First-principles data

With HSE06 hybrid DFT, we obtain for the (100) surface of Ag3PSe4 (Pmn21) (15.7 Å film) a γ_surf of 0.18 J/m^2.

With HSE06 hybrid DFT, we obtain for the Sr2SiO4 (001) surface (#70) (12.9 Å film) a γ_surf of 0.73 J/m^2.

With HSE06 hybrid DFT, we obtain for the (110) surface of YMoN3 (P21/m) (11.9 Å film) a γ_surf of 0.89 J/m^2.

With MACE-MPA-0 (machine-learned potential), we obtain for the (100) surface of CrFeCo2 (I-4m2) (5.2 Å film) a γ_surf of 2.57 J/m^2.

Calculations on the Au2SnBi (11-20) surface (#187) (6.7 Å film) with BLYP (remark: doubtful: it includes the strain energy of another functional's geometry) yield a γ_surf of 0.23 J/m^2.

Calculations on the KAgF3 (100) surface (#62) (12.3 Å film) with r²SCAN+rVV10 yield a γ_surf of 0.41 J/m^2.

With DFT (PBEsol), we obtain for the YPtAg2 (100) surface (#139) (8.0 Å film) a γ_surf of 1.57 J/m^2.

With HSE06 hybrid DFT, we obtain for the Ca2RuGa3 (10-10) surface (#194) (4.7 Å film) (remark: doubtful: it includes the strain energy of another functional's geometry) a γ_surf of 0.86 J/m^2.

Calculations on the BaLaTe2 (11-20) surface (#166) (7.0 Å film) with DFT (PBEsol) yield a γ_surf of 0.67 J/m^2.

Calculations on the Sr2AgGa (110) surface (#123) (10.8 Å film) with r2SCAN meta-GGA yield a γ_surf of 0.50 J/m^2.

With MS0, we obtain for the MgBiO3 (11-20) surface (#148) (11.1 Å film) (remark: doubtful: it includes the strain energy of another functional's geometry) a γ_surf of 0.87 J/m^2.

Calculations on the PoSe3 (001) surface (#229) (8.8 Å film) with HSE12s (remark: doubtful: it includes the strain energy of another functional's geometry) yield a γ_surf of 0.11 J/m^2.

With DFT (PBEsol), we obtain for the Tl2ZnSiTe4 (100) surface (#121) (16.7 Å film) a γ_surf of 0.20 J/m^2.

Calculations on the (001) surface of Ti2Sn (Pnma) (17.1 Å film) with PET-OMat-S (machine-learned potential) yield a γ_surf of 1.68 J/m^2.

With HSE06 hybrid DFT, we obtain for the (100) surface of HfNiGe (Pnma) (12.9 Å film) (remark: doubtful: it includes the strain energy of another functional's geometry) a γ_surf of 2.48 J/m^2.

Calculations on the (11-20) surface of BaCo2F6 (P-31m) (5.3 Å film) with r²SCAN+rVV10 (remark: doubtful: it includes the strain energy of another functional's geometry) yield a γ_surf of 0.57 J/m^2.